Within HSE06, Na$_2$AgTlF$_6$ in R3 is found to have a calculated widest gap in the density of states around E$_F$ of 3.056 eV and a calculated highest occupied to lowest unoccupied eigenvalue gap of 3.056 eV.
Ni substituting for Cu in CoCuAl2 in Fm-3m (1 in 8) was studied in rev-vdW-DF2, where its average DOS within approximately ±0.4 eV of the Fermi level equals 0.517 states/eV per atom.
Within vdW-DF, the (11$\bar{2}$0) face of LaIrAl$_2$ in R3m (4.4 Å film) is found to have a vacuum work function of 2.55 eV.
Within LDA, Ge$_2$MgSb$_7$Te$_{14}$ in Pm (close pair) (remark: doubtful: it includes the strain energy of another functional's geometry) is found to have a pair association energy (negative favors association) of 0.254 eV.
The (101) face of Fe$_4$Pt$_5$Ni$_4$ in I4/m (10.3 Å film) was studied in PBEsol, where its E$_{surf}$ equals 2.61 J m⁻².
Within LDA, the (110) face of RbSb$_2$ in C2/m (15.9 Å film) (remark: doubtful: it includes the strain energy of another functional's geometry) is found to have an E$_{surf}$ of 0.55 J m⁻².
Within PBEsol, TaWNb$_2$Si$_4$P$_4$ in I4mm is found to have an average DOS within approximately ±0.4 eV of the Fermi level of 0.239 states/eV per atom, a shear modulus (VRH average) of 123.1 GPa, an E$_{VRH}$ of 304.6 GPa, a maximum phonon frequency at Γ (simulation cell) of 535.3 1/cm, an alloy formation enthalpy from the P4mm parent compounds TaNbSi$_2$P$_2$ and WNbSi$_2$P$_2$ of -6.585 meV per atom and a ν (Hill average) of 0.237.
Within r2SCAN, Ge substituting for Sn in AuIn3SnSb in Pmm2 (1 in 4) is found to have an average DOS within approximately ±0.4 eV of the Fermi level of 0.461 states/eV per atom.
Within r2SCAN, a neutral Pt-on-Cu antisite in Mg4PtCu in I422 (48-atom cell) is found to have an average DOS within approximately ±0.4 eV of the Fermi level of 0.362 states/eV per atom.
A neutral Si vacancy in a sheet of SiP (64-atom cell) was studied in PBEsol, where its vacuum work function equals 5.63 eV.
The (100) surface of Ta4WC5 in C2/m (18.0 Å film) was studied in r2SCAN, where its E$_{surf}$ equals 3.23 J m⁻².
Within PET-OMAD-S (machine-learned potential), GaGe3C3N in Pm is found to have a shear modulus (VRH average) of 135.1 GPa, an E$_{VRH}$ of 322.1 GPa, a ν (Hill average) of 0.193, a H$_V$ (empirical estimate) of 20.39 GPa, a speed of sound (longitudinal, polycrystalline) of 7.719 km/s and a transverse sound velocity v$_t$ of the polycrystalline aggregate of 4.763 km/s.